Simulation summary

Compound, System, Functional, Remark, Result
amorphous Ga-Zn-O with Ga:Zn = 5:1, "O atom (bonded to 3 Ga; 2.66 Å from the defect) at an O vacancy holding one H (charge -1; as H on metal; the missing O was bonded to 3 Ga; nearest metals Ga at 1.3 Å, Ga at 2.0 Å, Ga at 2.4 Å, Ga at 3.0 Å and Ga at 3.5 Å)", LAK on r²SCAN geometries, "such values missed their lab check; a learned potential made the glass; metals trap two of the electrons, and in HSE06 such forms are almost never as stable as charge +1", quadrupole coupling C_Q of ¹⁷O 5.35 MHz
amorphous In-Ga-Zn oxide (In:Ga:Zn = 3:1:2), "O atom (bonded to 2 In and 2 Zn; 3.65 Å from the defect) at an O vacancy (charge +2; the missing O was bonded to 3 In and 1 Zn; nearest metals In at 2.4 Å, In at 2.5 Å, In at 2.6 Å, Zn at 2.8 Å and In at 3.5 Å)", r2SCAN, such values missed their lab check; a learned potential made the glass, quadrupole coupling C_Q of ¹⁷O -2.35 MHz; field-gradient asymmetry η 0.81
amorphous In-Ga-O with In:Ga = 3:1, "O atom (bonded to 4 In; 2.86 Å from the defect) at an O vacancy holding two H (charge +2; as one H on metal and a hydroxyl; the missing O was bonded to 2 In and 2 Ga; nearest metals Ga at 2.0 Å, In at 2.2 Å, Ga at 2.2 Å, In at 2.7 Å and Ga at 3.4 Å)", HSE06 on r²SCAN geometries, such values missed their lab check; a learned potential made the glass, quadrupole coupling C_Q of ¹⁷O -2.87 MHz
InGaZnO4 in a low-density amorphous state at 5.24 g/cm³, "O atom (bonded to 1 In and 3 Zn at 2.05 to 2.07 Å), undefected host, quenched structure no. 1", r²SCAN with semicore states, such values missed their lab check; a learned potential made the glass, quadrupole coupling C_Q of ¹⁷O 2.61 MHz
amorphous In-Ga-O with In:Ga = 1:1, "O atom (bonded to 1 In and 2 Ga at 1.83 to 2.27 Å), undefected host, quenched structure no. 3", r2SCAN, such values missed their lab check; a learned potential made the glass, quadrupole coupling C_Q of ¹⁷O 5.44 MHz; field-gradient asymmetry η 0.73
amorphous In-Ga-Zn oxide (In:Ga:Zn = 4:2:3), "O atom (bonded to 3 In and 1 Ga; to 2 In and 1 Ga without the defect; 2.85 Å from the defect) at an O vacancy (charge 0; the missing O was bonded to 1 In, 1 Ga and 1 Zn; nearest metals In at 1.4 Å, Zn at 1.9 Å, Zn at 2.7 Å, Ga at 3.1 Å and In at 3.4 Å)", LAK on r²SCAN geometries, such values missed their lab check; a learned potential made the glass, quadrupole coupling C_Q of ¹⁷O -2.74 MHz
amorphous In-Ga-Zn-O (In:Ga:Zn = 10:1:1), "O atom (bonded to 3 In and 1 Ga at 2.00 to 2.30 Å), undefected host, quenched structure no. 3", r²SCAN with semicore states, "such values missed their lab check; a learned potential made the glass; the sign means little, as η is near 1", quadrupole coupling C_Q of ¹⁷O 0.89 MHz
amorphous In-Ga-Zn-O (In:Ga:Zn = 1:2:1), "O atom (bonded to 1 In and 2 Ga; 2.89 Å from the defect) at an O vacancy (charge +2; the missing O was bonded to 2 Ga and 1 Zn; nearest metals Zn at 2.2 Å, Ga at 2.3 Å, Ga at 2.3 Å, Ga at 3.0 Å and Ga at 3.2 Å)", LAK on r²SCAN geometries, such values missed their lab check; a learned potential made the glass, quadrupole coupling C_Q of ¹⁷O 5.97 MHz
amorphous Ga-Zn-O with Ga:Zn = 1:2, "O atom (bonded to 3 Ga; 2.84 Å from the defect) at interstitial H (charge +1; as a hydroxyl; nearest metals Zn at 2.3 Å, Ga at 2.4 Å, Ga at 2.8 Å, Zn at 3.0 Å and Zn at 3.1 Å)", r2SCAN, such values missed their lab check; a learned potential made the glass; includes a lasting rearrangement of the glass, quadrupole coupling C_Q of ¹⁷O 4.68 MHz; field-gradient asymmetry η 0.21
amorphous In-Ga-Zn oxide (In:Ga:Zn = 5:1:3), "O atom (bonded to 3 In and 1 Zn; 3.02 Å from the defect) at interstitial H (charge -1; as a hydroxyl; nearest metals Zn at 2.4 Å, In at 2.6 Å, In at 2.7 Å, In at 2.7 Å and In at 2.8 Å)", HSE06 on r²SCAN geometries, "such values missed their lab check; a learned potential made the glass; it may ionize in a larger cell; metals trap two of the electrons, and in HSE06 such forms are almost never as stable as charge +1", quadrupole coupling C_Q of ¹⁷O 1.62 MHz
amorphous In-Ga-Zn-O (In:Ga:Zn = 1:1:2), "O atom (bonded to 1 In and 2 Zn; 3.54 Å from the defect) at interstitial H (charge +1; as a hydroxyl; nearest metals Zn at 2.5 Å, Zn at 2.6 Å, In at 2.8 Å, Zn at 2.8 Å and Zn at 2.9 Å)", r2SCAN, such values missed their lab check; a learned potential made the glass, quadrupole coupling C_Q of ¹⁷O 5.03 MHz; field-gradient asymmetry η 0.39
amorphous In-Zn-O with In:Zn = 1:1, "O atom (bonded to 1 In and 2 Zn at 1.89 to 2.07 Å), undefected host, quenched structure no. 2", HSE06 on r²SCAN geometries, such values missed their lab check; a learned potential made the glass, quadrupole coupling C_Q of ¹⁷O 4.99 MHz
amorphous In-Ga-Zn-O (In:Ga:Zn = 2:3:1), "O atom (bonded to 1 In, 1 Ga and 1 Zn; 2.74 Å from the defect) at an O vacancy (charge +2; the missing O was bonded to 1 In, 2 Ga and 1 Zn; nearest metals Ga at 1.9 Å, Ga at 2.2 Å, Zn at 2.3 Å, In at 2.7 Å and Ga at 3.0 Å)", LAK on r²SCAN geometries, such values missed their lab check; a learned potential made the glass, quadrupole coupling C_Q of ¹⁷O 5.61 MHz
amorphous In-Ga-O with In:Ga = 1:5, "O atom (bonded to 1 In and 3 Ga; 3.40 Å from the defect) at interstitial H (charge -1; as H on metal; nearest metals Ga at 1.7 Å, In at 2.0 Å, Ga at 3.1 Å, Ga at 3.2 Å and Ga at 3.2 Å)", LAK on r²SCAN geometries, such values missed their lab check; a learned potential made the glass; usually not the lowest form at this charge; includes a lasting rearrangement of the glass, quadrupole coupling C_Q of ¹⁷O -1.88 MHz
amorphous In-Ga-O with In:Ga = 2:1, "O atom (bonded to 4 In at 2.17 to 2.22 Å), undefected host, quenched structure no. 2", HSE06 on r²SCAN geometries, such values missed their lab check; a learned potential made the glass, quadrupole coupling C_Q of ¹⁷O 2.20 MHz
amorphous Ga-Zn oxide (Ga:Zn = 1:1), "O atom (bonded to 1 Ga and 2 Zn; 3.73 Å from the defect) at interstitial H (charge -1; as a hydroxyl; nearest metals Ga at 2.2 Å, Ga at 2.4 Å, Zn at 2.4 Å, Zn at 2.6 Å and Zn at 2.7 Å)", LAK on r²SCAN geometries, "such values missed their lab check; a learned potential made the glass; metals trap two of the electrons, and in HSE06 such forms are almost never as stable as charge +1; includes a lasting rearrangement of the glass", quadrupole coupling C_Q of ¹⁷O 4.46 MHz